Compound  Space group  Theory  Result
Hf4Ni3Pt  Pmm2  r2SCAN meta-GGA  Hf 5d orbital occupancy per atom 3.1; normalized first moment of the occupied Hf 5d projected density of states about E_F -2.55 eV; Ni 3d orbital occupancy per atom 8.8; normalized first moment of the occupied Ni 3d projected density of states about E_F -2.39 eV; Pt 5d orbital occupancy per atom 8.8; normalized first moment of the occupied Pt 5d projected density of states about E_F -4.57 eV
monoclinic BiCmI6  C2  r2SCAN+rVV10  I 5p orbital occupancy per atom 5.2; occupied I 5p band center relative to the valence band maximum -1.36 eV
orthorhombic La7Pt2Te2  Imm2  r2SCAN meta-GGA  Te 5s orbital occupancy per atom 1.6; normalized first moment of the occupied Te 5s projected density of states about E_F -11.94 eV; Te 5p orbital occupancy per atom 4.4; normalized first moment of the occupied Te 5p projected density of states about E_F -3.71 eV
monoclinic TlP2IO8  C2/m  r2SCAN meta-GGA  Tl 6s orbital occupancy per atom 2.0; occupied Tl 6s band center relative to the valence band maximum -2.00 eV; Tl 6p orbital occupancy per atom 0.4; occupied Tl 6p band center relative to the valence band maximum -3.26 eV; P 3p orbital occupancy per atom 1.1; occupied P 3p band center relative to the valence band maximum -5.42 eV
cubic LaMgPd4  F-43m  r2SCAN meta-GGA  La 5d orbital occupancy per atom 2.4; normalized first moment of the occupied La 5d projected density of states about E_F -2.44 eV; La 4f orbital occupancy per atom 0.2; normalized first moment of the occupied La 4f projected density of states about E_F -2.16 eV; Pd 4d orbital occupancy per atom 9.3; normalized first moment of the occupied Pd 4d projected density of states about E_F -2.73 eV
SrPoS3  Pna21  r2SCAN+rVV10  Po 6p orbital occupancy per atom 2.9; S 3p orbital occupancy per atom 4.9; occupied S 3p band center relative to the valence band maximum -2.02 eV
La2Ni3As  Fmmm  r2SCAN meta-GGA  As 4s orbital occupancy per atom 1.5; normalized first moment of the occupied As 4s projected density of states about E_F -11.29 eV; As 4p orbital occupancy per atom 3.8; normalized first moment of the occupied As 4p projected density of states about E_F -3.48 eV
monoclinic Tl2Ag2UTe4  C2/m  r2SCAN+rVV10  U 5f orbital occupancy per atom 3.0; occupied U 5f band center relative to the valence band maximum -0.66 eV; Te 5s orbital occupancy per atom 1.7; occupied Te 5s band center relative to the valence band maximum -10.91 eV; Te 5p orbital occupancy per atom 4.4; occupied Te 5p band center relative to the valence band maximum -2.31 eV
VFe2Ir  P4/mmm  r2SCAN meta-GGA  V 3d orbital occupancy per atom 3.9; normalized first moment of the occupied V 3d projected density of states about E_F -2.36 eV; Fe 3d orbital occupancy per atom 6.7; normalized first moment of the occupied Fe 3d projected density of states about E_F -2.84 eV; Ir 5d orbital occupancy per atom 8.1; normalized first moment of the occupied Ir 5d projected density of states about E_F -3.47 eV
tetragonal Nb5B2Sb  I4/mcm  r2SCAN meta-GGA  Nb 4d orbital occupancy per atom 4.2; normalized first moment of the occupied Nb 4d projected density of states about E_F -2.56 eV; B 2p orbital occupancy per atom 2.5; normalized first moment of the occupied B 2p projected density of states about E_F -3.33 eV; Sb 5s orbital occupancy per atom 1.3; normalized first moment of the occupied Sb 5s projected density of states about E_F -11.12 eV
tetragonal C5H12N8O8  I-4  r2SCAN+rVV10  N 2p orbital occupancy per atom 2.6; occupied N 2p band center relative to the valence band maximum -5.87 eV
NaAgHfF6  P-31c  r2SCAN meta-GGA  Ag 4d orbital occupancy per atom 10; occupied Ag 4d band center relative to the valence band maximum -0.51 eV; Hf 5d orbital occupancy per atom 1.4; occupied Hf 5d band center relative to the valence band maximum -4.98 eV; F 2p orbital occupancy per atom 5.6; occupied F 2p band center relative to the valence band maximum -3.98 eV
tetragonal Sc3Ru2Cd  P4/mmm  r2SCAN meta-GGA  Sc 3d orbital occupancy per atom 1.9; normalized first moment of the occupied Sc 3d projected density of states about E_F -1.84 eV; Ru 4d orbital occupancy per atom 7.6; normalized first moment of the occupied Ru 4d projected density of states about E_F -1.95 eV; Cd 4d orbital occupancy per atom 9.9; normalized first moment of the occupied Cd 4d projected density of states about E_F -8.99 eV
hexagonal SrBi4Si3O13  P63  r2SCAN meta-GGA  O 2p orbital occupancy per atom 5.1; occupied O 2p band center relative to the valence band maximum -2.65 eV
Sc2Rh3Si5  C2/c  r2SCAN meta-GGA  Sc 3d orbital occupancy per atom 1.9; normalized first moment of the occupied Sc 3d projected density of states about E_F -2.40 eV; Rh 4d orbital occupancy per atom 8.4; normalized first moment of the occupied Rh 4d projected density of states about E_F -3.90 eV; Si 3p orbital occupancy per atom 2.8; normalized first moment of the occupied Si 3p projected density of states about E_F -4.41 eV
EuAl2Ge2  P-3m1  r2SCAN meta-GGA  Eu 5d orbital occupancy per atom 1.6; normalized first moment of the occupied Eu 5d projected density of states about E_F -3.43 eV; Eu 4f orbital occupancy per atom 6.9; normalized first moment of the occupied Eu 4f projected density of states about E_F -0.32 eV; Al 3p orbital occupancy per atom 1.8; normalized first moment of the occupied Al 3p projected density of states about E_F -4.60 eV
CsPb(CO3)2  C2/c  r2SCAN meta-GGA  C 2p orbital occupancy per atom 1.4; normalized first moment of the occupied C 2p projected density of states about E_F -6.40 eV; O 2p orbital occupancy per atom 4.7; normalized first moment of the occupied O 2p projected density of states about E_F -3.64 eV
cubic Ra2PuSnO6  Fm-3m  r2SCAN+U  Pu 6d orbital occupancy per atom 1.7; occupied Pu 6d band center relative to the valence band maximum -3.55 eV; Pu 5f orbital occupancy per atom 4.8; occupied Pu 5f band center relative to the valence band maximum -1.34 eV; Sn 5s orbital occupancy per atom 0.7; occupied Sn 5s band center relative to the valence band maximum -6.73 eV
orthorhombic RbYZnS3  Cmcm  r2SCAN+rVV10  Rb 4p orbital occupancy per atom 6.0; occupied Rb 4p band center relative to the valence band maximum -9.95 eV; Y 4d orbital occupancy per atom 1.8; Zn 3d orbital occupancy per atom 10; occupied Zn 3d band center relative to the valence band maximum -6.09 eV; S 3p orbital occupancy per atom 5.0
orthorhombic AuSn5  Cmmm  r2SCAN meta-GGA  Au 5d orbital occupancy per atom 9.6; normalized first moment of the occupied Au 5d projected density of states about E_F -4.66 eV; Sn 5s orbital occupancy per atom 1.7; normalized first moment of the occupied Sn 5s projected density of states about E_F -6.61 eV; Sn 5p orbital occupancy per atom 2.3; normalized first moment of the occupied Sn 5p projected density of states about E_F -3.46 eV
orthorhombic Rb2S3  Cmc21  r2SCAN+rVV10  Rb 4p orbital occupancy per atom 6.0; occupied Rb 4p band center relative to the valence band maximum -10.93 eV; S 3p orbital occupancy per atom 4.6; occupied S 3p band center relative to the valence band maximum -2.79 eV
C10H6N2O2  P-1  r2SCAN+rVV10  C 2p orbital occupancy per atom 2.5; occupied C 2p band center relative to the valence band maximum -4.94 eV; H 1s orbital occupancy per atom 0.6; occupied H 1s band center relative to the valence band maximum -5.51 eV; O 2p orbital occupancy per atom 4.4; occupied O 2p band center relative to the valence band maximum -4.39 eV
tetragonal NiAlGe  P4/nmm  r2SCAN meta-GGA  Ge 4p orbital occupancy per atom 3.0; normalized first moment of the occupied Ge 4p projected density of states about E_F -4.09 eV
PrCrTeO6  P-31c  r2SCAN+U  Te 5p orbital occupancy per atom 1.2; occupied Te 5p band center relative to the valence band maximum -6.05 eV; O 2p orbital occupancy per atom 5.0; occupied O 2p band center relative to the valence band maximum -3.15 eV
orthorhombic ScNiRuIn  Pmmm  r2SCAN meta-GGA  Sc 3d orbital occupancy per atom 1.8; normalized first moment of the occupied Sc 3d projected density of states about E_F -2.48 eV; Ni 3d orbital occupancy per atom 8.9; normalized first moment of the occupied Ni 3d projected density of states about E_F -1.90 eV; Ru 4d orbital occupancy per atom 7.6; normalized first moment of the occupied Ru 4d projected density of states about E_F -2.20 eV
Ba3LaZn4  P4/mmm  r2SCAN meta-GGA  Ba 5p orbital occupancy per atom 6.0; normalized first moment of the occupied Ba 5p projected density of states about E_F -14.10 eV; La 5d orbital occupancy per atom 2.9; normalized first moment of the occupied La 5d projected density of states about E_F -1.48 eV; La 4f orbital occupancy per atom 0.2; normalized first moment of the occupied La 4f projected density of states about E_F -0.81 eV
tetragonal Cs2UI2Cl4  I4/mmm  r2SCAN+U  Cs 5p orbital occupancy per atom 6.0; occupied Cs 5p band center relative to the valence band maximum -7.45 eV; U 6d orbital occupancy per atom 2.3; U 5f orbital occupancy per atom 2.8; occupied U 5f band center relative to the valence band maximum -0.76 eV; I 5p orbital occupancy per atom 5.4
orthorhombic Ta6Mn5Ru  Immm  r2SCAN meta-GGA  Ta 5d orbital occupancy per atom 4.0; normalized first moment of the occupied Ta 5d projected density of states about E_F -3.18 eV; Mn 3d orbital occupancy per atom 6.0; normalized first moment of the occupied Mn 3d projected density of states about E_F -2.17 eV; Ru 4d orbital occupancy per atom 7.3; normalized first moment of the occupied Ru 4d projected density of states about E_F -3.81 eV
triclinic PdSBrCl  P-1  r2SCAN+rVV10  Pd 4d orbital occupancy per atom 8.8; occupied Pd 4d band center relative to the valence band maximum -2.25 eV; S 3p orbital occupancy per atom 4.1; occupied S 3p band center relative to the valence band maximum -4.03 eV; Br 4p orbital occupancy per atom 5.0; occupied Br 4p band center relative to the valence band maximum -2.45 eV
triclinic La3SnC  P-1  r2SCAN meta-GGA  Sn 5p orbital occupancy per atom 3.0; normalized first moment of the occupied Sn 5p projected density of states about E_F -1.59 eV; C 2p orbital occupancy per atom 2.9; normalized first moment of the occupied C 2p projected density of states about E_F -3.71 eV
orthorhombic ZrVFe  Amm2  r2SCAN meta-GGA  Zr 4d orbital occupancy per atom 3.2; normalized first moment of the occupied Zr 4d projected density of states about E_F -1.69 eV; V 3d orbital occupancy per atom 4.0; normalized first moment of the occupied V 3d projected density of states about E_F -1.38 eV; Fe 3d orbital occupancy per atom 6.7; normalized first moment of the occupied Fe 3d projected density of states about E_F -2.51 eV
rhombohedral Hf2CuGa3  R-3m  r2SCAN meta-GGA  Hf 5d orbital occupancy per atom 3.1; normalized first moment of the occupied Hf 5d projected density of states about E_F -1.92 eV; Cu 3d orbital occupancy per atom 9.6; normalized first moment of the occupied Cu 3d projected density of states about E_F -3.54 eV; Ga 4s orbital occupancy per atom 1.0; normalized first moment of the occupied Ga 4s projected density of states about E_F -7.30 eV